DFT results

Within GGA-PBEsol, a (100) slab of Fe4Co3Pd (space group No. 139) (7.7 Å film) is found to have a mean NN distance of 2.386 angstrom, a slab thickness d between the centres of the outermost atoms of 6.122 angstrom and a minimum interatomic distance of 2.335 angstrom. Within vdW-DF-C09, a (100) slab of PtPd3Ag2 (space group No. 11) (7.9 Å film) (remark: doubtful: it includes the strain energy of another functional's geometry) is found to have a γ_surf of 2.02 J/m².